DFT results

Task: estimate the r²SCAN result for the (101̄0) facet of hexagonal CoNiGe (No. 189) (5.7 Å film).
Answer: mean distance to the nearest neighbour 2.394 Å, distance between the film's outermost nuclei 4.060 Å and shortest distance between two atoms 2.385 Å

Task: estimate the AM05 result for hexagonal Hf₄ZnAlN₂ (No. 187) (remark: doubtful: it includes the strain energy of another functional's geometry).
Answer: formation energy -1.16 eV per atom

Q: What does HSE06 give for a Mn-for-Nb substitution in rock salt niobium carbide (No. 225) (1 in 16) (remark: doubtful)?
A: The substitution energy is 2.99 eV.

Task: estimate the HSE06 result for trigonal Nb₅V₃C₃N₅ (No. 156).
Answer: density of states within about 0.4 eV of the Fermi level 0.368 states/eV per atom, shear modulus (Hill average) 203.5 GPa, Young's modulus (Hill average) 506.0 GPa, elastic constant C11 598.0 GPa, elastic constant C12 198.6 GPa and elastic constant C13 127.5 GPa

Q: What does TM give for a Sb-for-S substitution (site 2 of 3) in triclinic In₂S₃ (indium sulfide) (No. 1) (1 in 21) (remark: doubtful: it includes the strain energy of another functional's geometry)?
A: The substitution energy is 2.46 eV.

Q: What does r²SCAN give for a neutral N vacancy (next to 6 Ta) in hexagonal Ta₃V₂CN₄ (No. 187) (40-atom cell)?
A: The mean outward shift of the defect site's first shell of neighbours is 0.017 Å and the largest shift of a host atom is 0.021 Å.

Task: estimate the rVV10 result for an Al-for-Ti substitution in monoclinic TiS₃ (titanium trisulfide) (No. 11) (1 in 8).
Answer: substitution energy 2.41 eV

Q: What does r²SCAN give for trigonal InGa₄Al₃N₈ (No. 156)?
A: The theoretical widest gap near the Fermi level is 1.469 eV and the theoretical gap between filled and empty levels is 1.469 eV.

Q: What does r²SCAN give for the (100) surface of FeRh2Sn (I4/mmm) (4.1 Å film)?
A: The density of states within about 0.2 eV of the Fermi level is 0.914 states/eV per atom, the spin polarisation near the Fermi level is -52.32 % and the largest spin moment on one atom is 3.490 μB.

Q: What does HSE06 give for a neutral Cd vacancy (site 2 of 3) in monoclinic Mg₂Cd₄S₃Se₃ (No. 10) (24-atom cell) (remark: doubtful: the moment doesn't fit the electron count, so bands are partly filled on this k-mesh)?
A: The theoretical widest gap near the Fermi level is 1.232 eV, the theoretical gap between filled and empty levels is 0.000 eV, the net spin moment of the cell is 0.505 μB and the largest spin moment on one atom is 0.045 μB.

Task: estimate the PBEsol result for a N-for-C substitution (next to 4 Hf and 2 Zr) in monoclinic ordered Hf₀.₄Zr₀.₆C (No. 12) (1 in 15).
Answer: density of states within about 0.4 eV of the Fermi level 0.158 states/eV per atom

Q: What does HSE06 give for a neutral Se antisite on the S site in tetragonal ordered Li₂S₀.₅Se₀.₅ (No. 123) (48-atom cell)?
A: The theoretical widest gap near the Fermi level is 3.821 eV and the theoretical gap between filled and empty levels is 3.821 eV.

Q: What does r²SCAN give for the (101̄0) facet of rhombohedral Y₄Zn₃Al (No. 166) (4.3 Å film)?
A: The work function is 3.22 eV.

Q: What does HSE06 give for P substituting for S (next to 2 Cd and 2 Mg) in Mg3Cd3S2Te4 (P1) (1 in 6)?
A: The theoretical widest gap near the Fermi level is 1.050 eV, the theoretical gap between filled and empty levels is 0.653 eV, the net spin moment of the cell is 1 μB and the largest spin moment on one atom is 0.470 μB.

Q: What does PBEsol+D3(BJ) give for a (100) film of Mg₃Si₂ (about 8 Å thick, with Li for the outermost Mg)?
A: The density of states within about 0.2 eV of the Fermi level is 0.346 states/eV per atom.

Task: estimate the PBEsol result for Sc3Ir3BGe2 (P31m).
Answer: density of states within about 0.4 eV of the Fermi level 0.306 states/eV per atom

Q: What does r2SCAN+rVV10 give for the (0001) surface of MgAg4Al2 (R-3m) (6.9 Å film)?
A: The density of states within about 0.2 eV of the Fermi level is 0.277 states/eV per atom.

Task: estimate the SevenNet-l3i5+D3(BJ) (machine-learned potential) result for cubic Ti₄Co₃IrAs₄ (No. 215).
Answer: bulk modulus 145 GPa

Q: What does optB88-vdW give for a Bi-for-P substitution in hexagonal PdWP₂ (No. 194) (1 in 16)?
A: The density of states within about 0.4 eV of the Fermi level is 0.338 states/eV per atom.

Task: estimate the rev-vdW-DF2 result for a Ge-for-Sb substitution (site 2 of 4) in monoclinic In₈PAs₃Sb₄ (No. 8) (1 in 12) (remark: doubtful: it includes the strain energy of another functional's geometry).
Answer: substitution energy 0.57 eV

Q: What does r²SCAN give for Mg2CdHg5S8 (I-42m)?
A: The mean electron effective mass is 0.11 electron masses.

Q: What does PBEsol+DMFT give for a Co-for-Rh substitution in rhombohedral Mg₂RhAl₃ (No. 166) (1 in 4)?
A: The largest lasting moment of a d shell in the paramagnet is 0.136 μB and the largest instantaneous moment of a d shell is 1.322 μB.

Task: estimate the N12 result for monoclinic ordered Sr₃As₁.₅P₀.₅ (No. 8) (remark: doubtful: it includes the strain energy of another functional's geometry).
Answer: energy of mixing from Sr3P2 and Sr3As2 in the P-3m1 structure 3.147 meV/atom

Task: estimate the PBEsol result for CaPuO4 (R-3m).
Answer: largest spin moment on one atom 1.966 μB